crystal; system; theory; remark; increase in s-electron count within the atomic sphere relative to the same atom without the defect
InGaZnO4 (amorphous, quench rate = 3 K/ps); "Ga atom (with a share of the trapped electrons; neighbours O at 1.86, 1.91 and 1.93 Å; nearest metal In at 2.80 Å; 1.83 Å from the defect) at an O vacancy holding one H (charge -1; as H on metal; the missing O was bonded to 1 In, 1 Ga and 1 Zn; nearest metals In at 1.7 Å, Ga at 1.8 Å, Zn at 2.1 Å, Zn at 2.8 Å and Ga at 3.1 Å)"; r²SCAN; "a learned potential made the glass; metals trap two of the electrons, and in HSE06 such forms are almost never as stable as charge +1"; 0.08